DFT results

With DFT-PBE, we obtain for Hf2TaTiSi8 (Pm, no. 6) (remark: doubtful: it includes the strain energy of another functional's geometry) a ΔH_mix relative to HfTiSi4 (P21/m) and HfTaSi4 (P21/m) of -3.667 meV/atom.

Calculations on MoReS2Te2 (Imm2, no. 44) with DFT-PBEsol yield a cell length a of 6.965 angstrom, a b of 7.232 angstrom, a length of lattice vector c of 10.16 angstrom, a calculated density of 7.808 g/cm3, an average nearest-neighbor distance of 2.481 angstrom and a minimum atomic pair distance r_min of 2.333 angstrom.

With DFT-PBEsol, we obtain for v_F^{0} (site 1 of 3) in Mg3ZnF8 (Immm, no. 71) (36 atoms/cell) an average outward breathing displacement of the defect's nearest neighbours of 0.033 angstrom and a greatest distance moved by any host atom of 0.043 angstrom.

With DFT-r2SCAN, we obtain for a (110)-oriented bcc In surface (thickness t = 10.5 Å) a calculated VBM–CBM gap of 0.00 eV. In the lab, bulk In (I4/mmm) shows a band gap of 0 eV (a metal, no gap).

With DFT-PBEsol, we obtain for a (0001)-oriented K3P surface (P63/mmc, no. 194) (thickness t = 15.2 Å) a conduction band minimum below the vacuum level of 1.87 eV.

Calculations on Cu2Sb (P4/nmm) with DFT-PBEsol yield a cell length a of 3.956 angstrom and a length of lattice vector c of 6.029 angstrom. Experiment gives it a = 4 Å (tP6).

With DFT-r2SCAN, we obtain for AuNiSn (I4/mmm, no. 139) a V/N of 17.3 Å³/atom.

Calculations on a (11-20)-oriented Ga2NAs surface (R3m, no. 160) (thickness t = 5.5 Å) with DFT-PBE yield a conduction band minimum below the vacuum level of 4.59 eV.

With DFT-r2SCAN, we obtain for Sn substituting for In (next to 4 As) in In2GaAs2Sb (P3m1) (25% Sn) a DOS within ~0.4 eV of EF of 0.179 states/eV per atom.

With PBE+D3(BJ), we obtain for BiInTe3 (C2/m, no. 12) a cell length a of 19.93 angstrom, a b of 4.338 angstrom, a length of lattice vector c of 7.473 angstrom, a calculated density of 7.320 g/cm3, an average nearest-neighbor distance of 3.006 angstrom and a conventional unit-cell parameter β of 97.18 deg.

With DFT (LDA), we obtain for a (110) film of GaN (about 8 Å thick, with In for the outermost Ga) an average nearest-neighbor distance of 1.946 angstrom, a z_max − z_min of the atomic positions of 6.725 angstrom and a dNN between a substituted site and the rest of the film of 2.043 angstrom.

Calculations on the (001) facet of stishovite (SiO2) (thickness t = 9.4 Å) with PBEsol+D3 yield a VBM depth below vacuum of 6.55 eV. When SiO2 (amorphous) is measured, the ionisation energy is 9.4 eV.

Calculations on Li_i^{0} in InGa3Sb4 (P-43m, no. 215) (32-atom supercell, elemental reference states) with PET-OMAD-S (machine-learned potential) yield an E_f of -0.65 eV.

With DFT-PBE, we obtain for a (100)-oriented Pd3Fe surface (Pmmn, no. 59) (thickness t = 6.7 Å) an average nearest-neighbor distance of 2.677 angstrom, a z_max − z_min of the slab's atomic positions of 4.527 angstrom and a minimum atomic pair distance r_min of 2.604 angstrom.

With DFT-PBEsol, we obtain for a (010)-oriented Ti2Nb3CN4 surface (Immm, no. 71) (thickness t = 8.6 Å) a DOS within ~0.2 eV of EF of 0.383 states/eV per atom.

With vdW-DF, we obtain for a nanosheet of YNbSe4 (P2/m, no. 10) (thickness 1 layer) a work function Φ of 5.85 eV.

With DFT-PBEsol, we obtain for LuAlO3 (R3c) (remark: doubtful: the cell isn't fully relaxed) a calculated VBM–CBM gap of 5.12 eV.

With DFT-PBEsol, we obtain for LaSiGeTaO8 (I-4m2, no. 119) a V/N of 12.1 Å³/atom.

Calculations on Sb_Se in Rb5CuSe3 (P31m, no. 157) (sublattice concentration 1/9) with DFT-r2SCAN yield a cell length a of 9.085 angstrom, a length of lattice vector c of 5.184 angstrom, an average distance from the dopant site to its nearest neighbor of 2.502 angstrom and a relative change in mean atomic volume of 2.703 %.

With DFT-r2SCAN, we obtain for a (100)-oriented GaAl2SbAs2 surface (I-4m2, no. 119) (thickness t = 4.2 Å) a VBM depth below vacuum of 5.29 eV.

With PBE+D3, we obtain for In2GaAsP2 (Cc, no. 9) a reciprocal of the direction-averaged inverse hole effective mass of 0.146 m_e.

Calculations on a (100)-oriented Pt3Ni4 surface (C2/m, no. 12) (thickness t = 10.7 Å) with MEAM (force field) yield a surface formation energy of 2.04 J/m^2.

Calculations on Ba2SnTiO6 (Amm2, no. 38) with PBE0 yield a calculated VBM–CBM gap of 4.54 eV.

Calculations on a (110)-oriented tetragonal NiZn surface (thickness t = 9.4 Å) with DFT (LDA) yield a DOS within ~0.2 eV of EF of 0.377 states/eV per atom.

With DFT (LDA), we obtain for MgCd2Zn3Se6 (P31m, no. 157) a ΔEf of -0.69 eV per atom.

With DFT-PBE, we obtain for Nb3V3Ga2 (R32, no. 155) a calculated density of 7.587 g/cm3, an average nearest-neighbor distance of 2.565 angstrom, a cell length a of 7.066 angstrom, a length of lattice vector c of 8.672 angstrom, an average distance between V and its 14 nearest neighbours of 2.901 angstrom and an average distance between Nb and its 14 nearest neighbours of 2.909 angstrom.

Calculations on Na3Li3Cl4I2 (P2/m, no. 10) with HSE06@PBE yield a calculated widest DOS gap near the Fermi level EF of 3.970 eV and a calculated HOMO-LUMO gap of 3.970 eV.

Calculations on a (0001)-oriented Y2O3 surface (R-3c, no. 167) (thickness t = 7.6 Å) with DFT-HSE06 yield a conduction band minimum below the vacuum level of 1.19 eV. In the lab, Y2O3 (Ia-3) shows an electron affinity of 1.84 eV.

With DFT-PBEsol, we obtain for NiO (Fm-3m) (remark: not the ground state) a cell length a of 4.112 angstrom, a calculated density of 7.133 g/cm3, an average nearest-neighbor distance of 2.056 angstrom and a minimum atomic pair distance r_min of 2.056 angstrom. Experiment gives it a = 4.2 Å (cubic, slightly oxygen-rich, Ni-deficient) and a density of 6.69 g/cm³ (293 K).

Calculations on Ba2H3NO6 (P-62m) with MS2 yield a calculated widest DOS gap near the Fermi level EF of 3.055 eV and a calculated HOMO-LUMO gap of 3.055 eV.

Calculations on the (11-20) surface of wurtzite MgO (P63mc) (16.5 Å film) with DFT (LDA) yield a VBM depth below vacuum of 6.00 eV. Experiment gives MgO (Fm-3m) an ionisation energy of 9.1 eV (UPS).

Calculations on Pd2TeSeS2 (P21) with DFT-PBE (remark: doubtful: it includes the strain energy of another functional's geometry) yield a ΔH_mix relative to PdSeS (Pca21) and PdTeS (Pca21) of 8.917 meV/atom.